compound & symmetry & system & functional & remark & result \\
\hline
hexagonal LaSeF & P6₃/mmc & substitutional magnesium impurity at the lanthanum site (Mg_La) & r2SCAN with HSE06 band edges & further charges may be stable & emission linewidth at 300 K for electron capture by the 0 charge state 0.41 eV \\
Mg2ZnSe2S & Cmc21 & F on Se's site & r2SCAN with HSE06 band edges & - & PL band width W(300 K) for hole capture by the 0 state 0.60 eV \\